Relaxed structures from a DFT study of the gas-phase protolysis Sc(Me-amd)3 + H2O2 → Sc(Me-amd)2(OOH) + HMe-amd; HMe-amd: N,N'-dimethylacetamidine, Me-amd: N,N'-dimethylacetamidinate

They can include metastable forms and fragments. Learned potentials proposed many of the starting structures.

A free molecule (8 C, 19 H, 4 N, 2 O and 1 Sc atoms, singlet), relaxed in ωB97X-D3(BJ):
34
pbc="F F F"
Sc 0.211 -0.255 -1.063
C 1.53 2.96 -1.054
H 2.535 3.054 -1.505
H 1.445 3.716 -0.251
H 0.801 3.23 -1.832
N 1.243 1.622 -0.59
C 1.98 1.009 0.323
C 3.166 1.633 1.016
H 3.053 1.546 2.107
H 4.082 1.088 0.74
H 3.293 2.69 0.756
N 1.604 -0.248 0.581
C 2.323 -1.072 1.524
H 2.305 -0.659 2.55
H 3.382 -1.225 1.245
H 1.849 -2.064 1.565
C -1.288 -3.182 -0.03
H -0.447 -3.748 -0.457
H -1.234 -3.29 1.07
H -2.218 -3.679 -0.366
N -1.201 -1.809 -0.47
C -2.083 -0.895 -0.061
C -3.247 -1.251 0.83
H -2.877 -1.509 1.835
H -3.966 -0.428 0.923
H -3.769 -2.137 0.438
N -1.814 0.335 -0.475
C -2.586 1.485 -0.064
H -3.613 1.476 -0.475
H -2.092 2.392 -0.441
H -2.661 1.588 1.034
O 1.073 -1.01 -2.697
O -0.094 -0.317 -3.231
H -0.685 -1.045 -3.477

The products' complex (12 C, 29 H, 6 N, 2 O and 1 Sc atoms, singlet), relaxed in ωB97X-D3(BJ):
50
pbc="F F F"
Sc 0.206 -0.438 0.009
C -0.027 2.641 1.463
H -0.786 3.317 1.899
H 0.358 3.129 0.555
H 0.816 2.584 2.181
N -0.561 1.347 1.11
C -1.024 0.53 2.047
C -1.167 0.942 3.494
H -1.864 0.29 4.037
H -0.184 0.881 3.988
H -1.515 1.981 3.574
N -1.256 -0.701 1.61
C -1.65 -1.772 2.496
H -2.68 -1.646 2.88
H -0.978 -1.89 3.368
H -1.62 -2.718 1.936
C 2.36 1.868 -1.605
H 3.414 1.757 -1.921
H 1.748 1.791 -2.516
H 2.236 2.898 -1.216
N 1.941 0.853 -0.67
C 2.592 0.618 0.454
C 3.795 1.404 0.924
H 4.596 0.724 1.25
H 4.189 2.071 0.149
H 3.512 2.015 1.796
N 2.073 -0.367 1.191
C 2.539 -0.623 2.532
H 2.436 0.252 3.204
H 1.94 -1.439 2.966
H 3.599 -0.94 2.573
C -2.432 -3.286 -2.866
H -2.142 -4.227 -2.38
H -2.146 -3.358 -3.929
H -3.53 -3.201 -2.8
N -1.751 -2.211 -2.177
C -1.808 -0.904 -2.485
C -2.711 -0.467 -3.613
H -3.251 -1.299 -4.074
H -2.117 0.039 -4.389
H -3.444 0.263 -3.238
N -1.096 -0.049 -1.807
C -1.201 1.365 -2.144
H -0.54 1.936 -1.48
H -0.899 1.574 -3.186
H -2.222 1.756 -1.995
O 1.213 -2.124 -1.085
H 2.003 -2.218 -0.527
O 0.146 -2.485 -0.166
H -1.109 -2.463 -1.414

The reactants' complex (12 C, 29 H, 6 N, 2 O and 1 Sc atoms, singlet), relaxed in ωB97X-D3(BJ):
50
pbc="F F F"
Sc -0.21 0.556 -0.342
C 0.346 3.686 0.789
H -0.207 4.609 1.046
H 0.944 3.903 -0.108
H 1.056 3.477 1.611
N -0.535 2.573 0.504
C -1.258 2.017 1.474
C -1.32 2.584 2.872
H -2.222 2.255 3.403
H -0.443 2.235 3.441
H -1.295 3.682 2.857
N -1.83 0.877 1.121
C -2.504 0.04 2.085
H -3.375 0.539 2.549
H -1.838 -0.309 2.897
H -2.886 -0.856 1.571
C 3.193 1.077 0.003
H 3.842 0.434 -0.622
H 3.034 2.012 -0.554
H 3.757 1.332 0.92
N 1.907 0.486 0.283
C 1.766 -0.705 0.842
C 2.918 -1.56 1.313
H 3.063 -2.4 0.615
H 3.855 -0.994 1.373
H 2.699 -1.991 2.301
N 0.503 -1.115 0.918
C 0.162 -2.422 1.42
H 0.433 -2.562 2.484
H -0.928 -2.562 1.348
H 0.635 -3.248 0.853
C 1.473 -1.749 -2.265
H 2.423 -1.205 -2.162
H 1.484 -2.252 -3.25
H 1.456 -2.534 -1.486
N 0.384 -0.803 -2.129
C -0.88 -1.24 -2.089
C -1.249 -2.669 -2.402
H -0.66 -3.048 -3.248
H -2.316 -2.775 -2.635
H -1.022 -3.301 -1.528
N -1.736 -0.333 -1.659
C -3.15 -0.609 -1.519
H -3.617 0.237 -0.997
H -3.649 -0.723 -2.499
H -3.358 -1.517 -0.924
O 0.387 2.107 -2.002
H -0.433 2.611 -2.126
O 0.642 1.564 -3.299
H 0.561 0.587 -3.05
